DFT results

Formula; Case; Theory; Remark; Result
hydroxylated wurtzite ZnO(0001), with 5.6 bridging OH per nm²; "reaction [C6H6N]* + MoCl5 → Cl* + [C6H6N]MoCl4 at a full inhibitor layer of aniline (bound by aniline + OH* → C6H6N* + H2O; 4.9 per nm²), less one molecule per cell,, 1.44 nm² cell"; HSE06-D3(BJ)//r2SCAN+rVV10; "not checked against measurements; in the adsorbed product the ligand only bridges to the surface; its electronic state is in doubt; other bonds change too; the polar slab has an unscreened field; the reference layer relaxed to a lower form"; reaction energy with the products still adsorbed, referenced to the separated reactants -2.18 eV
TiN(111), with a full layer of O in the places of the next N, and H on one O in three, carrying the product of O-H* + Ru(dmbd)(CO)3 → O-Ru(CO)3(dmbd·H)*; reaction Ru(CO)3(dmbd·H)* + H2 → Ru(CO)2(dmbd·H)(H2)* + CO, slab cell with a surface area of 0.93 nm²; RPBE//r2SCAN+rVV10; "not checked against measurements; a structure isn't fully relaxed"; "reaction energy with the products still adsorbed, referenced to the separated reactants -0.02 eV; by-product desorption energy -0.11 eV"
bare W(110); "reaction SiH2(NEt2)2 → SiH(NEt2)2* + H* (SiH2(NEt2)2 = bis(diethylamino)silane) at a full inhibitor layer of aniline (bound by aniline → C6H6N* + ½ H2; 2.7 per nm²), 1.48 nm² cell"; optB88-vdW//r2SCAN+rVV10; not checked against measurements; reaction energy with the products still adsorbed, referenced to the separated reactants -0.64 eV
methylated amorphous SiO2 (a model of SiOCH), with 2.8 Si-CH3 and 1.4 OH per nm²; "reaction O-[C3H9Si]* + Ir(MeCp)(chd) → O-Ir(chd)* + [C3H9Si]MeCp (Ir(MeCp)(chd) = (1,3-cyclohexadiene)(methylcyclopentadienyl)iridium) at a full inhibitor layer of (dimethylamino)trimethylsilane (bound by SiMe3(NMe2) + H* → SiC3H9* + C2H7N; 0.7 per nm²), 1.45 nm² cell"; rev-vdW-DF2//r2SCAN+rVV10; "not checked against measurements; one patch of a glass that a learned potential made; the slab may have a lower form"; "reaction energy with the products still adsorbed, referenced to the separated reactants 2.40 eV; reaction energy from the separated reactants to the separated products 2.47 eV"
Mo(110), with half a layer of O in threefold hollows (2×1); "reaction Hf(NMe2)4 → HfC6H18N3* + C2H6N* (Hf(NMe2)4 = tetrakis(dimethylamido)hafnium) at a full inhibitor layer of aniline (bound by aniline → C6H6N* + ½ H2; 3.9 per nm²), less one molecule per cell,, 1.82 nm² cell"; optB88-vdW//r2SCAN+rVV10; "not checked against measurements; the inhibitors move aside, over an unknown barrier"; reaction energy with the products still adsorbed, referenced to the separated reactants -0.10 eV
p(2×2) asymmetric-dimer structure of clean Ge(100); reaction PH2(tBu) → PH(tBu)* + H* (PH2(tBu) = (tert-butyl)phosphine), slab cell with a surface area of 1.28 nm²; HSE06-D3(BJ)//r2SCAN+rVV10; not checked against measurements; reaction energy with the products still adsorbed, referenced to the separated reactants -1.85 eV
clean rhodium (111) surface; "reaction [C6H6N]* + HfCl4 → Cl* + [C6H6N]HfCl3 at a full inhibitor layer of aniline (bound by aniline → C6H6N* + ½ H2; 3.0 per nm²), slab cell with a surface area of 0.99 nm²"; rev-vdW-DF2//r2SCAN+rVV10; "not checked against measurements; its electronic state is in doubt; r2SCAN+rVV10's magnetism here may be an artefact"; reaction energy with the products still adsorbed, referenced to the separated reactants -1.29 eV
bare Ru(0001); "reaction [C6H17N2Si]* + HfCp2Me2 → Me* + [C6H17N2Si]Hf(C5H5)2Me* (HfCp2Me2 = bis(cyclopentadienyl)dimethylhafnium) at a full inhibitor layer of bis(dimethylamino)dimethylsilane (bound by SiMe2(NMe2)2 → SiC6H17N2* + ½ H2; 1.9 per nm²), less one molecule per cell,, 1.57 nm² cell"; r2SCAN+rVV10; not checked against measurements; reaction energy with the products still adsorbed, referenced to the separated reactants 0.25 eV
clean copper (111) surface; reaction Ir(MeCp)(chd) → Ir(chd)* + MeCp* (Ir(MeCp)(chd) = (1,3-cyclohexadiene)(methylcyclopentadienyl)iridium), slab cell with a surface area of 0.88 nm²; r2SCAN+rVV10; not checked against measurements; reaction energy from the separated reactants to the adsorbed products, with the surface annealed -1.58 eV
amorphous MoO3 with 4.1 OH per nm² (a model of molybdenum's native oxide); "reaction O-H* + MoCl5 → O-MoCl4* + HCl at a full inhibitor layer of pyridine (bound by pyridine → C5H4N* + H*; 2.0 per nm²), 1.46 nm² cell"; rev-vdW-DF2//r2SCAN+rVV10; "not checked against measurements; a structure isn't fully relaxed; one patch of a glass that a learned potential made"; reaction energy from the separated reactants to the separated products -1.05 eV
amorphous HfO2 with 6.7 OH per nm²; "reaction O-H* + HfCl4 → O-HfCl3* + HCl at a full inhibitor layer of pinacolborane (bound by HBpin + H* → BC6H12O2* + H2; 3.3 per nm²), 1.19 nm² cell"; r2SCAN+rVV10; "not checked against measurements; includes a rearrangement of the surface; one patch of a glass that a learned potential made; other bonds change too; the separated products may be too high"; reaction energy from the separated reactants to the separated products -0.60 eV
amorphous TiO2 with 4.1 OH/nm² after O-H* + Ru(cymene)(chd) → O-Ru(cymene)(chd·H)*; reaction Ru(cymene)(chd·H)* + H2 → RuH(cymene)* + chd·H2, slab cell with a surface area of 1.46 nm²; optB88-vdW//r2SCAN+rVV10; "not checked against measurements; one patch of a glass that a learned potential made"; "reaction energy with the products still adsorbed, referenced to the separated reactants 0.30 eV; reaction energy from the separated reactants to the separated products 1.32 eV; annealed-surface reaction energy, separated reactants to separated products 1.20 eV; by-product desorption energy 1.02 eV"
bare W2N(001) isostructural with tetragonal β-Mo2N; reaction Ru(tmm)(CO)3 → Ru(tmm)(CO)2* + CO* (Ru(tmm)(CO)3 = tricarbonyl(trimethylenemethane)ruthenium), slab cell with a surface area of 1.46 nm²; RPBE//r2SCAN+rVV10; "not checked against measurements; its electronic state is in doubt; the slab has a lower form"; reaction energy with the products still adsorbed, referenced to the separated reactants -2.02 eV
amorphous Ta2O5 with 4.7×10¹⁴ OH/cm²; "reaction [C4H10O3P]* + Ru(tmm)(CO)3 → [C4H10O3P]Ru(tmm)(CO)2* + CO (Ru(tmm)(CO)3 = tricarbonyl(trimethylenemethane)ruthenium) at a full inhibitor layer of butylphosphonic acid (bound by BuPO3H2 + OH* → PC4H10O3* + H2O; 4.7 per nm²), slab cell with a surface area of 1.27 nm²"; rev-vdW-DF2//r2SCAN+rVV10; "not checked against measurements; one patch of a glass that a learned potential made; the separated products may be too high; the slab has a lower form"; reaction energy from the separated reactants to the separated products 2.53 eV
Si0.5Ge0.5(100)-(2×1) slab with one Cl adsorbed on each atom of the surface dimers; reaction Cl* + Si3H8 → H* + SiH(SiH3)2Cl, slab cell with a surface area of 1.22 nm²; rev-vdW-DF2//r2SCAN+rVV10; "not checked against measurements; one random arrangement of the alloy"; "reaction energy with the products still adsorbed, referenced to the separated reactants -0.55 eV; reaction energy from the separated reactants to the separated products -0.17 eV; by-product desorption energy 0.38 eV"
amorphous Si2N2O (1.7 NH2/nm², 3.4 OH/nm², 3.4 NH/nm²); "reaction N-H* + Ru(EtCp)2 → N-Ru(EtCp)* + EtCpH (Ru(EtCp)2 = bis(ethylcyclopentadienyl)ruthenium) at a full inhibitor layer of (dimethylamino)trimethylsilane (bound by SiMe3(NMe2) + H* → SiC3H9* + C2H7N; 2.5 per nm²), slab cell with a surface area of 1.18 nm²"; rev-vdW-DF2//r2SCAN+rVV10; "not checked against measurements; its edge-sharing tetrahedra may be unusually reactive; one patch of a glass that a learned potential made; the slab has a lower form"; "reaction energy with the products still adsorbed, referenced to the separated reactants 2.48 eV; reaction energy from the separated reactants to the separated products 2.87 eV"
pristine (110) surface of NiAl; "reaction MoCl5 → MoCl4* + Cl* at a full inhibitor layer of butanethiol (bound by BuSH → C4H9S* + ½ H2; 6.5 per nm²), slab cell with a surface area of 0.92 nm²"; rev-vdW-DF2//r2SCAN+rVV10; "not checked against measurements; a surface atom is drawn up, over an unknown barrier; the inhibitors move aside, over an unknown barrier"; reaction energy with the products still adsorbed, referenced to the separated reactants 0.76 eV
GaN(0001) fully covered by OH and H2O in a 3:1 ratio, one per top Ga site; reaction O-H* + MoO2Cl2 → O-MoO2Cl* + HCl, slab cell with a surface area of 1.05 nm²; optB88-vdW//r2SCAN+rVV10; "not checked against measurements; other bonds change too; the polar slab has an unscreened field; the slab has a lower form"; "reaction energy with the products still adsorbed, referenced to the separated reactants -0.54 eV; reaction energy from the separated reactants to the separated products -0.14 eV; by-product desorption energy 0.39 eV"
AlN(0001), with NH2 on three in four of the top Al atoms and NH3 on the rest, carrying the product of Ru(chd)(CO)3 → Ru(chd)(CO)2* + CO; reaction Ru(chd)(CO)2* + H2 → Ru(chd)(CO)2(H2) (which leaves the surface), 1.00 nm² cell; rev-vdW-DF2//r2SCAN+rVV10; "not checked against measurements; the gaseous product is hardly bound there; the polar slab has an unscreened field; the surface rearranged as it relaxed"; reaction energy with the products still adsorbed, referenced to the separated reactants -0.10 eV
OH-terminated 4H-SiC(0001) (one OH per surface Si atom); reaction O-H* + Hf(NEtMe)4 → O-Hf(NEtMe)3* + HNEtMe (Hf(NEtMe)4 = tetrakis(ethylmethylamido)hafnium), slab cell with a surface area of 1.80 nm²; rev-vdW-DF2//r2SCAN+rVV10; "not checked against measurements; on the hexagonally stacked one of this polytype's two terraces; the gaseous product is hardly bound there"; reaction energy with the products still adsorbed, referenced to the separated reactants -1.18 eV
amorphous-like RuO2 layer on Ru(0001) with 3.8 surface OH per nm² (modelling Ru's native oxide); "reaction [C4H9S]* + Ru(EtCp)2 → EtCp* + [C4H9S]Ru(EtCp) (Ru(EtCp)2 = bis(ethylcyclopentadienyl)ruthenium) at a full inhibitor layer of butanethiol (bound by BuSH + OH* → C4H9S* + H2O; 3.8 per nm²), slab cell with a surface area of 1.57 nm²"; optB88-vdW//r2SCAN+rVV10; "not checked against measurements; its electronic state is in doubt; one patch of a glass that a learned potential made"; reaction energy from the separated reactants to the separated products 3.30 eV
clean cobalt (0001) surface; "reaction C4H7O* + H2O → butanal + OH* at a full inhibitor layer of butanal (bound by butanal → C4H7O* + ½ H2; 6.1 per nm²), slab cell with a surface area of 1.47 nm²"; r2SCAN+rVV10; this method missed its lab check on layers' densities and losses; "reaction energy with the products still adsorbed, referenced to the separated reactants 0.09 eV; annealed-surface reaction energy, separated reactants to separated products 0.04 eV"
bare amorphous Al2O3 substrate; reaction RuCp2 → Ru(C5H5)* + C5H5* (RuCp2 = bis(cyclopentadienyl)ruthenium), slab cell with a surface area of 1.11 nm²; r2SCAN+rVV10; "not checked against measurements; one patch of a glass that a learned potential made"; reaction energy with the products still adsorbed, referenced to the separated reactants 0.31 eV
hydroxylated (0001) surface of hexagonal La2O3 with 10.0 OH groups per nm²; "reaction O-H* + HfCl4 → O-HfCl3* + HCl at a full inhibitor layer of aniline (bound by aniline + OH* → C6H6N* + H2O; 3.3 per nm²), slab cell with a surface area of 1.20 nm²"; r2SCAN+rVV10; "not checked against measurements; the slab has a lower form; the surface has many forms, and lower ones may exist"; reaction energy from the separated reactants to the separated products 0.97 eV